Computed values

formula, case, functional, remark, result
an As vacancy near the interface of pseudomorphic Al0.25Ga0.75As on GaAs(001), "2.1 Å into the Al0.25Ga0.75As from interface 1, at a site bonded to 1 Al + 3 Ga", HSE06, one site in one model; a metastable level; this method missed its lab check, "optical (vertical) defect level for charge +1 → 0, referenced to the valence band edge of GaAs 1.13 eV; E(q = 0, geometry of q = +1) − E(q = 0, relaxed geometry) 0.45 eV; optical (vertical) defect level for charge 0 → +1, referenced to the valence band edge of GaAs 0.25 eV; E(q = +1, geometry of q = 0) − E(q = +1, relaxed geometry) 0.43 eV; mass-weighted distortion ΔQ (+1/0) 8.1 amu^½ Å"
an As vacancy near the interface of Al2O3 on Ga-terminated GaAs(001), "7.6 Å into the GaAs from interface 1, the upper cation-terminated (001) face of GaAs against Al2O3, at a site bonded to 4 Ga", HSE06, one site in one model; a metastable level; the defect moves or rebonds away from this site; not converged with the cell's size; this method missed its lab check; includes rebonding, "optical (vertical) defect level for charge -2 → -3, referenced to the valence band edge of GaAs 1.24 eV; E(q = -3, geometry of q = -2) − E(q = -3, relaxed geometry) 0.54 eV; optical (vertical) defect level for charge -3 → -2, referenced to the valence band edge of GaAs 0.52 eV; E(q = -2, geometry of q = -3) − E(q = -2, relaxed geometry) 0.18 eV; mass-weighted distortion ΔQ (-2/-3) 8.1 amu^½ Å"